Q: What does r²SCAN give for an O atom (bonded to 1 In and 2 Ga; 3.12 Å from the defect) at an O vacancy with one H 2.4 Å away (charge -1; as H on metal; the missing O was bonded to 2 In, 1 Ga and 1 Zn; the metals nearest to the vacant site are In at 1.5 Å, In at 1.8 Å, Zn at 2.6 Å, Ga at 2.9 Å and Zn at 3.7 Å) in amorphous 5:1:3 indium-gallium-zinc oxide (remark: not checked against measurements; a learned potential made the glass; it may ionize in a larger cell; metals trap two of the electrons, and in HSE06 such forms are almost never as stable as charge +1; without the cell's charged background, about 0.2 eV higher per unit of positive charge; with the core hole its sign may differ)?
A: The initial-state O 1s binding energy relative to the average for oxygen in the defect-free film is 0.74 eV and the initial-state contribution to the O 1s binding energy shift, referenced to the same atom with no defect present is 0.16 eV.

Task: estimate the r²SCAN result for an O atom (bonded to 1 In, 1 Ga and 2 Zn; 2.92 Å from the defect) at an O vacancy with one H 4.2 Å away (charge -1; as H on metal; the missing O was bonded to 2 In, 1 Ga and 1 Zn; the metals nearest to the vacant site are In at 1.6 Å, In at 2.0 Å, Zn at 2.2 Å, Ga at 3.3 Å and Ga at 3.4 Å) in amorphous InGaZnO$_{4}$ (remark: not checked against measurements; a learned potential made the glass; metals trap two of the electrons, and in HSE06 such forms are almost never as stable as charge +1; without the cell's charged background, about 0.2 eV higher per unit of positive charge; with the core hole its sign may differ).
Answer: initial-state O 1s binding energy relative to the average for oxygen in the defect-free film -0.04 eV and initial-state contribution to the O 1s binding energy shift, referenced to the same atom with no defect present -0.09 eV

Task: estimate the r²SCAN result for an O atom (bonded to 1 In and 2 Ga; 3.76 Å from the defect) at an O vacancy holding one H (charge +1; as H on metal; the missing O was bonded to 1 In and 2 Ga; nearest metals Ga at 2.1 Å, In at 2.5 Å, Ga at 2.6 Å, Ga at 3.2 Å and Ga at 3.4 Å) in amorphous 1:4:1 indium-gallium-zinc oxide (remark: not checked against measurements; a learned potential made the glass; without the cell's charged background, about 0.2 eV higher per unit of positive charge; with the core hole its sign may differ).
Answer: initial-state O 1s binding energy relative to the average for oxygen in the defect-free film 0.24 eV and initial-state contribution to the O 1s binding energy shift, referenced to the same atom with no defect present 0.14 eV

Task: estimate the r²SCAN result for an O atom (bonded to 3 Ga; 2.76 Å from the defect) at an O vacancy (charge +2; the missing O was bonded to 2 Ga and 1 Zn; nearest metals Ga at 2.0 Å, Zn at 2.2 Å, Ga at 2.2 Å, Ga at 2.9 Å and Ga at 2.9 Å) in amorphous 1:3:2 indium-gallium-zinc oxide (remark: not checked against measurements; a learned potential made the glass; without the cell's charged background, about 0.2 eV higher per unit of positive charge; with the core hole its sign may differ).
Answer: initial-state O 1s binding energy relative to the average for oxygen in the defect-free film 0.60 eV and initial-state contribution to the O 1s binding energy shift, referenced to the same atom with no defect present 0.43 eV

Task: estimate the r²SCAN result for an O atom (bonded to 4 In; 2.93 Å from the defect) at an O vacancy (charge 0; the missing O was bonded to 3 In and 1 Zn; nearest metals In at 2.0 Å, In at 2.1 Å, In at 2.5 Å, Zn at 2.8 Å and In at 3.0 Å) in In-Zn-O in the amorphous phase (In:Zn at. ratio 2:1) (remark: not checked against measurements; a learned potential made the glass; it may ionize in a larger cell; with the core hole its sign may differ).
Answer: initial-state O 1s binding energy relative to the average for oxygen in the defect-free film 0.15 eV and initial-state contribution to the O 1s binding energy shift, referenced to the same atom with no defect present 0.32 eV

Q: What does r²SCAN give for an O atom (bonded to 1 In and 2 Ga; 2.74 Å from the defect) (the lower in shift of 2 such) at interstitial H (charge -1; as H on metal; nearest metals In at 1.9 Å, In at 2.0 Å, Ga at 3.0 Å, Ga at 3.2 Å and In at 3.4 Å) in amorphous 2:3:1 indium-gallium-zinc oxide (remark: not checked against measurements; a learned potential made the glass; the structure isn't a minimum in HSE06; usually not the lowest form at this charge; without the cell's charged background, about 0.2 eV higher per unit of positive charge; with the core hole its sign may differ)?
A: The initial-state O 1s binding energy relative to the average for oxygen in the defect-free film is -0.05 eV and the initial-state contribution to the O 1s binding energy shift, referenced to the same atom with no defect present is -0.07 eV.

Task: estimate the r²SCAN result for an O atom (bonded to 4 In; 3.64 Å from the defect) at an O vacancy with one H 3.4 Å away (charge -1; as H on metal; the missing O was bonded to 3 In and 1 Zn; the metals nearest to the vacant site are In at 1.7 Å, In at 2.0 Å, In at 2.4 Å, In at 2.5 Å and Zn at 3.7 Å) in amorphous In-Zn oxide (In:Zn = 5:1) (remark: not checked against measurements; a learned potential made the glass; the structure isn't a minimum in HSE06; it may ionize in a larger cell; metals trap two of the electrons, and in HSE06 such forms are almost never as stable as charge +1; without the cell's charged background, about 0.2 eV higher per unit of positive charge; with the core hole its sign may differ).
Answer: initial-state O 1s binding energy relative to the average for oxygen in the defect-free film 0.40 eV and initial-state contribution to the O 1s binding energy shift, referenced to the same atom with no defect present 0.11 eV

Q: What does r²SCAN give for an O atom (bonded to 3 Ga; 3.22 Å from the defect) at an O vacancy holding one H (charge +1; as H on metal; the missing O was bonded to 3 Ga; nearest metals Ga at 1.8 Å, Ga at 2.0 Å, Ga at 2.1 Å, Ga at 3.1 Å and Ga at 3.6 Å) in In-Ga-O in the amorphous phase (In:Ga at. ratio 1:5) (remark: not checked against measurements; a learned potential made the glass; without the cell's charged background, about 0.2 eV higher per unit of positive charge; with the core hole its sign may differ)?
A: The initial-state O 1s binding energy relative to the average for oxygen in the defect-free film is 0.14 eV and the initial-state contribution to the O 1s binding energy shift, referenced to the same atom with no defect present is -0.08 eV.

Q: What does r²SCAN give for an O atom (bonded to 3 Ga; 3.62 Å from the defect) at an O vacancy holding one H (charge +1; as H on metal; the missing O was bonded to 3 Ga; nearest metals Ga at 1.9 Å, Ga at 2.1 Å, Ga at 2.1 Å, Ga at 3.0 Å and Ga at 3.2 Å) in amorphous Ga$_{2}$O$_{3}$ (remark: not checked against measurements; a learned potential made the glass; without the cell's charged background, about 0.2 eV higher per unit of positive charge; with the core hole its sign may differ)?
A: The initial-state O 1s binding energy relative to the average for oxygen in the defect-free film is 0.07 eV and the initial-state contribution to the O 1s binding energy shift, referenced to the same atom with no defect present is -0.01 eV.

Q: What does r²SCAN give for an O atom (bonded to 1 In and 2 Ga; 3.35 Å from the defect) at interstitial H (charge -1; as H on metal; nearest metals Ga at 1.6 Å, Ga at 2.0 Å, Ga at 2.9 Å, Ga at 3.0 Å and In at 3.1 Å) in In-Ga-O in the amorphous phase (In:Ga at. ratio 1:2) (remark: not checked against measurements; a learned potential made the glass; usually not the lowest form at this charge; without the cell's charged background, about 0.2 eV higher per unit of positive charge; with the core hole its sign may differ)?
A: The initial-state O 1s binding energy relative to the average for oxygen in the defect-free film is 0.02 eV and the initial-state contribution to the O 1s binding energy shift, referenced to the same atom with no defect present is -0.18 eV.

Task: estimate the r²SCAN result for an O atom (bonded to 2 Ga and 1 Zn; 3.43 Å from the defect) at interstitial H (charge +1; as a hydroxyl; nearest metals Ga at 2.3 Å, Ga at 2.8 Å, Ga at 2.9 Å, Zn at 2.9 Å and Ga at 3.1 Å) in amorphous Ga-Zn oxide (Ga:Zn = 5:1) (remark: not checked against measurements; a learned potential made the glass; without the cell's charged background, about 0.2 eV higher per unit of positive charge; with the core hole its sign may differ).
Answer: initial-state O 1s binding energy relative to the average for oxygen in the defect-free film -0.22 eV and initial-state contribution to the O 1s binding energy shift, referenced to the same atom with no defect present -0.03 eV

Q: What does r²SCAN give for an O atom (bonded to 1 Ga and 2 Zn; 3.56 Å from the defect) (the higher in shift of 2 such) at an O vacancy holding one H (charge +1; as H on metal; the missing O was bonded to 2 Ga and 1 Zn; nearest metals Ga at 1.8 Å, Zn at 2.0 Å, Ga at 2.8 Å, Ga at 3.5 Å and Ga at 3.6 Å) in amorphous Ga-Zn oxide (Ga:Zn = 1:1) (remark: not checked against measurements; a learned potential made the glass; without the cell's charged background, about 0.2 eV higher per unit of positive charge; with the core hole its sign may differ)?
A: The initial-state O 1s binding energy relative to the average for oxygen in the defect-free film is 0.14 eV and the initial-state contribution to the O 1s binding energy shift, referenced to the same atom with no defect present is 0.20 eV.

Task: estimate the r²SCAN result for an O atom (bonded to 2 In and 1 Zn; 3.21 Å from the defect) at an O vacancy with one H 3.1 Å away (charge -1; as H on metal; the missing O was bonded to 1 In, 1 Ga and 2 Zn; the metals nearest to the vacant site are In at 1.7 Å, In at 2.1 Å, Zn at 2.2 Å, Ga at 2.7 Å and Zn at 3.2 Å) in amorphous 1:1:2 indium-gallium-zinc oxide (remark: not checked against measurements; a learned potential made the glass; metals trap two of the electrons, and in HSE06 such forms are almost never as stable as charge +1; includes a lasting rearrangement of the glass; without the cell's charged background, about 0.2 eV higher per unit of positive charge; with the core hole its sign may differ).
Answer: initial-state O 1s binding energy relative to the average for oxygen in the defect-free film -0.18 eV and initial-state contribution to the O 1s binding energy shift, referenced to the same atom with no defect present -0.17 eV

Q: What does r²SCAN give for an O atom (bonded to 2 In, 1 Ga and 1 Zn; 2.79 Å from the defect) at interstitial H (charge -1; as H on metal; nearest metals In at 1.8 Å, Zn at 2.0 Å, In at 2.6 Å, Ga at 3.0 Å and Ga at 3.2 Å) in amorphous In-Ga-Zn oxide (In:Ga:Zn = 4:1:1) (remark: not checked against measurements; a learned potential made the glass; usually not the lowest form at this charge; without the cell's charged background, about 0.2 eV higher per unit of positive charge; with the core hole its sign may differ)?
A: The initial-state O 1s binding energy relative to the average for oxygen in the defect-free film is 0.72 eV and the initial-state contribution to the O 1s binding energy shift, referenced to the same atom with no defect present is -0.04 eV.

Task: estimate the r²SCAN result for an O atom (bonded to 1 In and 2 Zn; 2.72 Å from the defect) at an O vacancy (charge +2; the missing O was bonded to 2 Ga and 2 Zn; nearest metals Ga at 1.9 Å, Zn at 2.4 Å, Ga at 2.4 Å, Zn at 2.5 Å and Zn at 3.6 Å) in amorphous 2:1:3 indium-gallium-zinc oxide (remark: not checked against measurements; a learned potential made the glass; includes a lasting rearrangement of the glass; without the cell's charged background, about 0.2 eV higher per unit of positive charge; with the core hole its sign may differ).
Answer: initial-state O 1s binding energy relative to the average for oxygen in the defect-free film -0.42 eV and initial-state contribution to the O 1s binding energy shift, referenced to the same atom with no defect present 0.26 eV

Task: estimate the r²SCAN result for an O atom (neighbours Ga at 1.85 Å (which has 4 O), In at 2.22 Å (6 O), In at 2.33 Å (6 O), In at 2.38 Å (6 O)) in In-Ga-O in the amorphous phase (In:Ga at. ratio 2:1) (defect-free, melt-quenched sample 7) (remark: not checked against measurements; a learned potential made the glass).
Answer: initial-state O 1s binding energy relative to the average for oxygen in the defect-free film 0.63 eV

Q: What does r²SCAN give for an O atom (bonded to 2 In and 2 Zn; 3.02 Å from the defect) at an O vacancy holding one H (charge +1; as H on metal; the missing O was bonded to 2 In and 2 Zn; nearest metals Zn at 2.0 Å, In at 2.1 Å, Zn at 2.1 Å, In at 2.5 Å and Zn at 2.9 Å) in In-Zn-O in the amorphous phase (In:Zn at. ratio 1:2) (remark: not checked against measurements; a learned potential made the glass; without the cell's charged background, about 0.2 eV higher per unit of positive charge; with the core hole its sign may differ)?
A: The initial-state O 1s binding energy relative to the average for oxygen in the defect-free film is -0.12 eV and the initial-state contribution to the O 1s binding energy shift, referenced to the same atom with no defect present is 0.03 eV.

Task: estimate the r²SCAN result for an O atom (bonded to 3 Ga and 1 Zn; to 3 Ga without the defect; 2.61 Å from the defect) at interstitial H (charge -1; as a hydroxyl; nearest metals Ga at 2.4 Å, Zn at 2.7 Å, Ga at 2.8 Å, Ga at 3.0 Å and Ga at 3.0 Å) in amorphous Ga-Zn oxide (Ga:Zn = 2:1) (remark: not checked against measurements; a learned potential made the glass; metals trap two of the electrons; without the cell's charged background, about 0.2 eV higher per unit of positive charge; with the core hole its sign may differ).
Answer: initial-state O 1s binding energy relative to the average for oxygen in the defect-free film -0.24 eV and initial-state contribution to the O 1s binding energy shift, referenced to the same atom with no defect present -0.02 eV

Q: What does r²SCAN give for an O atom (bonded to 2 In and 2 Zn; 3.78 Å from the defect) at interstitial H (charge +1; as a hydroxyl; nearest metals Zn at 2.4 Å, Zn at 2.4 Å, Zn at 2.5 Å, Zn at 2.7 Å and In at 2.7 Å) in amorphous 1:1:4 indium-gallium-zinc oxide (remark: not checked against measurements; a learned potential made the glass; without the cell's charged background, about 0.2 eV higher per unit of positive charge; with the core hole its sign may differ)?
A: The initial-state O 1s binding energy relative to the average for oxygen in the defect-free film is 0.49 eV and the initial-state contribution to the O 1s binding energy shift, referenced to the same atom with no defect present is -0.02 eV.

Q: What does r²SCAN give for an O atom (bonded to 1 In and 2 Zn; 2.54 Å from the defect) at interstitial H (charge -1; as H on metal; nearest metals In at 1.8 Å, Zn at 1.8 Å, Zn at 2.8 Å, Zn at 2.9 Å and Zn at 3.0 Å) in In-Zn-O in the amorphous phase (In:Zn at. ratio 1:5) (remark: not checked against measurements; a learned potential made the glass; usually not the lowest form at this charge; without the cell's charged background, about 0.2 eV higher per unit of positive charge; with the core hole its sign may differ)?
A: The initial-state O 1s binding energy relative to the average for oxygen in the defect-free film is -0.71 eV and the initial-state contribution to the O 1s binding energy shift, referenced to the same atom with no defect present is -0.29 eV.

Task: estimate the r²SCAN result for an O atom (bonded to 4 In; 3.54 Å from the defect) at interstitial H (charge +1; as a hydroxyl; nearest metals In at 2.5 Å, In at 2.6 Å, In at 2.7 Å, In at 2.8 Å and In at 3.0 Å) in amorphous In$_{2}$O$_{3}$ (remark: not checked against measurements; a learned potential made the glass; without the cell's charged background, about 0.2 eV higher per unit of positive charge; with the core hole its sign may differ).
Answer: initial-state O 1s binding energy relative to the average for oxygen in the defect-free film 0.77 eV and initial-state contribution to the O 1s binding energy shift, referenced to the same atom with no defect present 0.26 eV

Task: estimate the r²SCAN result for an O atom (bonded to 1 In, 1 Ga and 1 Zn; 3.74 Å from the defect) at an O vacancy with one H 2.7 Å away (charge -1; as H on metal; the missing O was bonded to 2 In and 1 Ga; the metals nearest to the vacant site are In at 1.5 Å, Ga at 1.7 Å, In at 2.9 Å, Zn at 3.2 Å and In at 3.3 Å) in amorphous 3:1:1 indium-gallium-zinc oxide (remark: not checked against measurements; a learned potential made the glass; metals trap two of the electrons, and in HSE06 such forms are almost never as stable as charge +1; includes a lasting rearrangement of the glass; without the cell's charged background, about 0.2 eV higher per unit of positive charge; with the core hole its sign may differ).
Answer: initial-state O 1s binding energy relative to the average for oxygen in the defect-free film -0.09 eV and initial-state contribution to the O 1s binding energy shift, referenced to the same atom with no defect present -0.10 eV

Q: What does r²SCAN give for an O atom (bonded to 1 Ga and 3 Zn; 3.18 Å from the defect) at an O vacancy (charge +2; the missing O was bonded to 1 Ga and 3 Zn; nearest metals Zn at 2.3 Å, Zn at 2.5 Å, Zn at 2.6 Å, Ga at 2.8 Å and Zn at 3.2 Å) in amorphous 1:3:6 indium-gallium-zinc oxide (remark: not checked against measurements; a learned potential made the glass; includes a lasting rearrangement of the glass; without the cell's charged background, about 0.2 eV higher per unit of positive charge; with the core hole its sign may differ)?
A: The initial-state O 1s binding energy relative to the average for oxygen in the defect-free film is 0.37 eV and the initial-state contribution to the O 1s binding energy shift, referenced to the same atom with no defect present is 0.12 eV.

Q: What does r²SCAN give for an O atom (of a hydroxyl; neighbours Zn at 1.88 Å (which has 4 O), Zn at 1.90 Å (3 O); H at 0.973 Å; 0.97 Å from the defect) at interstitial H (charge -1; as a hydroxyl; nearest metals Zn at 2.4 Å, Zn at 2.4 Å, Ga at 2.5 Å, Zn at 2.9 Å and Zn at 3.1 Å) in Ga-Zn-O in the amorphous phase (Ga:Zn at. ratio 1:2) (remark: not checked against measurements; a learned potential made the glass; metals trap two of the electrons, and in HSE06 such forms are almost never as stable as charge +1; includes a lasting rearrangement of the glass; without the cell's charged background, about 0.2 eV higher per unit of positive charge; with the core hole its sign may differ)?
A: The initial-state O 1s binding energy relative to the average for oxygen in the defect-free film is -0.02 eV and the initial-state contribution to the O 1s binding energy shift, referenced to the same atom with no defect present is 0.08 eV.